[r²SCAN] amorphous InGaZnO_x (In/Ga/Zn molar ratio 3/2/1), In atom (bonded to 5 O; 3.59 Å from the defect) at an O vacancy (charge 0; the missing O was bonded to 1 In, 1 Ga and 2 Zn; nearest metals In at 1.7 Å, Zn at 1.9 Å, Zn at 2.2 Å, Ga at 2.6 Å and In at 3.6 Å) (remark: such values missed their lab check, which had only other elements; a learned potential made the glass; includes a lasting rearrangement of the glass): ¹¹⁵In quadrupolar coupling constant C_Q = -186 MHz, electric field gradient asymmetry parameter = 0.65
[r2SCAN molecular dynamics] Cu(100) without adsorbates, recoil ejection of Cu from the surface, recoil direction 50° off the outward surface normal, random unblocked azimuth, given to an outermost Cu atom with 8 Cu-Cu bonds to the surface, 1.01 nm² supercell, 0 K (remark: this method missed its lab check on differences between elements' cohesive energies; may be off, as the trajectory didn't conserve energy well; it probably has to squeeze past another atom; a weaker kick sends it skimming sideways, and might free it in the end; from the kinematics of one elastic head-on hit from behind, so not a sputtering threshold): E_min for He ions to deliver the threshold recoil = 39.3 eV, E_min for Ne ions to deliver the threshold recoil = 12.0 eV, E_min for Ar ions to deliver the threshold recoil = 9.25 eV, E_min for Kr ions to deliver the threshold recoil = 8.94 eV, E_min for Xe ions to deliver the threshold recoil = 9.98 eV, knock-on threshold (incident electron energy) = 211 keV
[PBEsol] single Mn atom adsorbed on Rh(111) at a biaxial strain of −1.5%: nearest-neighbor Rh distance at the lowest-energy site = 2.45 angstrom, vertical distance above the outermost atom of the clean surface, at the minimum-energy site = 1.91 angstrom, Bader partial charge at the energetically preferred site = 0.65 e, magnitude of the adatom's Hirshfeld magnetic moment (spin only) at the lowest-energy site = 4.17 Bohr magnetons, E_hcp − E_fcc = -0.040 eV
[HSE06 on r2SCAN geometries] amorphous InGaZnO_x (In/Ga/Zn molar ratio 1/1/2), O atom (bonded to 2 In and 2 Zn; 3.48 Å from the defect) at an O vacancy (charge 0; the missing O was bonded to 1 In, 1 Ga and 2 Zn; nearest metals Ga at 1.6 Å, In at 1.6 Å, Zn at 2.7 Å, Zn at 2.9 Å and Ga at 3.1 Å) (remark: such values missed their lab check; a learned potential made the glass; the sign means little, as η is near 1): ¹⁷O quadrupolar coupling constant C_Q = 4.17 MHz
[r2SCAN on HSE06 geometries] hexagonal GaN, calcium–calcium defect pair (Ca_Ga–Ca_Ga), charge -1, spin 1/2, about Cs symmetry, nucleus: Ca with 4 N at 2.20 to 2.24 Å, part of the defect, 2.24 Å from the atom with the most spin: eQV_zz/h for ⁴³Ca = -2.92 MHz, Voronoi spin population of the atom = 0.036 electrons
[harmonic transition-state theory on rev-vdW-DF2] elementary step HI* → H* + I* on the (110) surface of tetragonal MoSi2 terminated by both Mo and Si (remark: this method missed its lab check on barriers): log10 kf(200 °C) in s⁻¹ = 11.7, log10 kf(300 °C) in s⁻¹ = 11.9, log10 kf(400 °C) in s⁻¹ = 12.0, log10 of the backward rate constant in site⁻¹ s⁻¹ at 300 °C and unit coverages = 1.4, log10 of the reactive sticking coefficient at 300 °C = 0.0
[G0W0@ωB97X-D3(BJ)//ωB97X-D3(BJ)] gaseous NbF4Cl, name: chlorotetrafluoroniobium (remark: not checked against measurements): IE of occupied level 1, numbered from the top with degenerate levels merged = 13.1 eV, IE of occupied level 2, numbered from the top with degenerate levels merged = 13.4 eV, IE of occupied level 3, numbered from the top with degenerate levels merged = 14.5 eV, IE of occupied level 4, numbered from the top with degenerate levels merged = 14.9 eV, IE of occupied level 5, numbered from the top with degenerate levels merged = 15.3 eV, IE of occupied level 6, numbered from the top with degenerate levels merged = 15.5 eV
[LAK on r2SCAN geometries] amorphous InGaZnO_x (In/Ga/Zn molar ratio 1/3/2), O atom (bonded to 1 In, 1 Ga and 1 Zn; 2.74 Å from the defect) (the lower in coupling of 2 such) at an O vacancy (charge +2; the missing O was bonded to 2 Ga and 1 Zn; nearest metals Ga at 2.0 Å, Zn at 2.2 Å, Ga at 2.2 Å, Ga at 2.9 Å and Ga at 2.9 Å) (remark: such values missed their lab check; a learned potential made the glass): ¹⁷O quadrupolar coupling constant C_Q = 5.16 MHz
[PBEsol on r2SCAN geometries] Ta5N6 (No. 193), gold incorporated on the nitrogen sublattice (remark: not checked against measurements): heat of solution of gold (references: bulk Au, N2) = 5.31 eV
[r²SCAN] tetragonal Al3Ti (No. 139), freestanding [001]-oriented nanowire, 0.43 nm in diameter,, D0₂₂ phase, 8 atoms per 1D cell, Al6Ti2, 300 K, j ∥ wire axis (remark: not checked against measurements; partly reconstructed from the ideal cut; magnetic here, unlike the bulk, perhaps spuriously; another spin state competes): ballistic quantum conductance at ΔEF = -0.2 eV = 2.11 G₀, ballistic quantum conductance at ΔEF = -0.1 eV = 2.00 G₀, ballistic quantum conductance at ΔEF = +0.1 eV = 1.99 G₀, ballistic quantum conductance at ΔEF = +0.2 eV = 1.79 G₀
[one-shot HSE06 on r2SCAN+rVV10 orbitals and geometries] a free-standing (101) film of 8 cation layers cut from polar orthorhombic (Pca21) Hf0.5Zr0.5O2, polar axis c, Hf and Zr in alternate planes, with 3 H2O taken up on each face and 1 × (H⁺ taken off on the positive face and H⁺ added on the negative face) per 37 Å² cell (remark: not checked against measurements; the bare film is only metastable): cumulative H2O adsorption energy per cell on the initially bare film (negative if energetically favoured) = -8.415 eV
[rev-vdW-DF2] cyclo[CH(SiI)CHCHCHCH] adsorbed on Si/Ti-terminated C54-TiSi2(131) (axes a < b < c): net adsorbate charge (Bader partitioning of the electron density) = -1.47 e, ΔΦ (after minus before adsorption) at one adsorbate per 1.11 nm² = -0.19 eV, highest harmonic wavenumber of the adsorbate = 3120 cm⁻¹
[r2SCAN+rVV10] SiMe3(NHSiMe3) adsorbed on fluorinated rutile TiO2(110), with 5.2 terminal F and 5.2 bridging F per nm², associative (non-dissociative) adsorption at 0.87 nm⁻² (remark: not checked against measurements; the gap nearly closes, so it's sensitive to the cell and method; depends on the slab's thickness; the surface is metastable, as it has a lower form; at best metastable, as a reacted form is lower in r2SCAN+rVV10): adsorption energy, negative when adsorption is favourable = -0.75 eV
[r²SCAN] interstitial H in amorphous In-Hf-Zn oxide (In:Hf:Zn = 3:1:2), charge +1, as a hydroxyl whose O is bonded to Zn at 1.96 Å, Hf at 2.12 Å, with the next O 1.76 Å from H (remark: a learned potential made the glass; this method's wavenumbers just missed their lab check): O-H stretching frequency in the harmonic approximation = 3290 cm⁻¹, R_O-H = 0.986 angstrom, QB(H) = 0.61 e
[r2SCAN+rVV10] a free-standing (101) film of 6 cation layers cut from tetragonal (P42/nmc) HfO2, indexed on a 3.6 × 3.6 × 5.2 Å cell, bare, doped with 2 In for Hf and 1 O vacancy per 45 Å² cell, dopants in the second cation layer (remark: this method missed its lab check; the doped film is only metastable; the doped film is only metastable with the dopants in the middle; includes a rearrangement of a face with the dopants in the middle): segregation energy of In from the film's middle, negative if favorable = -0.401 eV per In
[PBEsol] antipolar orthorhombic (Pbca) ZrO2 with N on 1.56% of the anion sites and F on 1.56% of the anion sites, Zr32O62NF cell at its equilibrium lattice parameters (remark: not checked against measurements): energy relative to the polar orthorhombic Pca2_1 phase = -9.7 meV per formula unit
[HSE06 on r2SCAN geometries (VASP)] hexagonal CdSe (No. 186), Cl replacing Se at the I2 fault, (0001) plane,, charge q = +1, vs. the same site in the bulk on the polar fault's lower-energy side (remark: not checked against measurements; uncertain by about 0.01 eV from the potential step across the fault): site energy at 0.4 Å from the fault center toward the anion face (cubic stacking) = 0.027 eV, site energy at 3.1 Å from the fault center toward the cation face (cubic stacking) = 0.054 eV, site energy E_site in hexagonal (ABA) stacking at a distance of 4.0 Å from the central plane of the fault in the anion-face direction = -0.003 eV
[HSE06] single F atom adsorbed on a free-standing 2H-WSe2 monolayer at +4% biaxial strain (remark: such values missed their lab check): acceptor ionization energy (0/1−) = 0.83 eV, (0/1−) charge transition level below the CBM = 0.65 eV, ε(0/-1) vs. vacuum = -4.76 eV
[BEEF-vdW on rescaled rev-vdW-DF2 geometries] migration of the N atom deeper into ZrSi2 at its Si-terminated (021) surface, axes c < a < b, 1.6 N atoms/nm², from its most stable site up to 2.58 Å deep to that 2.58 to 5.16 Å deep (remark: not checked against measurements; a host atom moved far off its site; not the effective barrier, as the route passes a lower minimum that would trap the atom): transition-state energy relative to the initial state, excluding zero-point energy = 1.64 eV
[r2SCAN-D4/SMD//B3LYP-D4] aqueous-phase Si-O bond breaking of the silylated oxide or low-k film cluster model Si(CH3)3-OSi(OH)3 by H3PO4 and H3O⁺ together, 3 additional explicit water molecules, 1 M preassociated etchant, direct pathway without adduct formation (remark: this method missed its lab check; the change with temperature is unreliable): log10 of the per-bond transition state theory rate in s⁻¹ at 80 °C with 1 M preformed etchant complex = -5.0, log10 of the per-bond transition state theory rate in s⁻¹ at 160 °C with 1 M preformed etchant complex = -3.6
[optB88-vdW//rev-vdW-DF2] the reaction SiH3CH3* → CH3* + SiH3* on Co/Si-terminated CoSi(100) precovered with 20.5 Co per nm², 1.17 nm² cell (remark: the same calculation in rev-vdW-DF2 missed its lab check on clean surfaces' barriers; an adsorbed state may be short-lived; the path may rise further; only an estimate, as no saddle converged; further bonds break past the saddle): reverse activation barrier from the separately adsorbed products = 0.63 eV
[HSE06] periclase (MgO), gallium–gallium defect pair (Ga_Mg–Ga_Mg), q = +1, S = 1/2, approximately C_2v symmetry (remark: this charge is never the stable one): total spin population on the Ga atoms = 0.38 electrons, total spin population on the Mg atoms = 0.10 electrons, total spin population on the O atoms = 0.52 electrons
[r²SCAN] Li+Hf co-substituted rocksalt AlN (cation-site fractions: 2.08% Li, 4.17% Hf), cell and ions relaxed to zero stress, single Al45Hf2LiN48 SQS cell (remark: not checked against measurements): cell length a = 4.075 angstrom
[ωB97X-D3(BJ)] gaseous Mo((CH3)3CN)2(SiH2Cl)Cl: magnitude of the dipole moment = 5.05 D